DFT results

r2SCAN+rVV10 run on amorphous SiO2 surface bearing 4.1 OH groups per nm², reaction O-H* + Ru(acac)2(CO)2 → O-Ru(acac)(CO)2* + Hacac (Ru(acac)2(CO)2 = bis(acetylacetonato)dicarbonylruthenium) at a full inhibitor layer of (dimethylamino)trimethylsilane (bound by SiMe3(NMe2) + H* → SiC3H9* + C2H7N; 2.8 per nm²), 1.45 nm² supercell (remark: not checked against measurements; from a constrained structure, not a true saddle; one patch of a glass that a learned potential made; the slab has a lower form) finished: energy of the transition state with respect to the separated reactants = 3.11 eV, activation barrier from the adsorbed state = 3.91 eV, transition-state energy difference between the inhibited and uninhibited surfaces (inhibited − uninhibited, each at its best site) = 3.32 eV
rev-vdW-DF2//r2SCAN+rVV10 run on amorphous Al2O3 surface bearing 7.2 OH groups per nm², reaction [C6H5S]* + MoO2Cl2 → Cl* + [C6H5S]MoO2Cl at a full inhibitor layer of benzenethiol (bound by PhSH + OH* → C6H5S* + H2O; 2.7 per nm²), less one molecule per cell,, 1.11 nm² supercell (remark: not checked against measurements; from a constrained structure, not a true saddle; one patch of a glass that a learned potential made; the slab has a lower form; the true top may be higher) finished: energy of the transition state with respect to the separated reactants = -0.51 eV, activation barrier from the adsorbed state = 0.67 eV
rev-vdW-DF2//r2SCAN+rVV10 run on amorphous Si3N4 with 4.3×10¹⁴ cm⁻² NH2 and 4.3×10¹⁴ cm⁻² NH, reaction RuO4 → RuO4* (in which the surface's Si-N bond parts) at a full inhibitor layer of benzotriazole (bound by benzotriazole + NH2* → C6H4N3* + NH3; 3.4 per nm²), 1.16 nm² supercell (remark: not checked against measurements; a structure isn't fully relaxed; from a constrained structure, not a true saddle; its edge-sharing tetrahedra may be unusually reactive; one patch of a glass that a learned potential made; the slab has a lower form) finished: energy of the transition state with respect to the separated reactants = 2.92 eV, activation barrier from the adsorbed state = 3.44 eV, transition-state energy difference between the inhibited and uninhibited surfaces (inhibited − uninhibited, each at its best site) = 2.59 eV
r2SCAN+rVV10 run on pristine Ru(0001), reaction [C2H3O2]* + Hf(OtBu)4 → OtBu* + [C2H3O2]Hf(OtBu)3* (Hf(OtBu)4 = tetrakis(tert-butoxo)hafnium) at a full inhibitor layer of acetic acid (bound by AcOH → C2H3O2* + ½ H2; 7.6 per nm²), less one molecule per cell,, 1.57 nm² supercell (remark: not checked against measurements; from a constrained structure, not a true saddle) finished: energy of the transition state with respect to the separated reactants = 4.11 eV, activation barrier from the adsorbed state = 4.87 eV
r2SCAN+rVV10 run on pristine W(110), reaction Mo(cht)(CO)3 → Mo(cht)(CO)2* + CO* (Mo(cht)(CO)3 = tricarbonyl(cycloheptatriene)molybdenum) at a full inhibitor layer of bis(dimethylamino)dimethylsilane (bound by SiMe2(NMe2)2 → SiC4H12N* + C2H6N*; 1.3 per nm²), 1.48 nm² supercell (remark: not checked against measurements; from a constrained structure, not a true saddle; the inhibitors move aside, over an unknown barrier; the top may be a constrained point on the way into the layer) finished: energy of the transition state with respect to the separated reactants = 0.83 eV, transition-state energy difference between the inhibited and uninhibited surfaces (inhibited − uninhibited, each at its best site) = 6.90 eV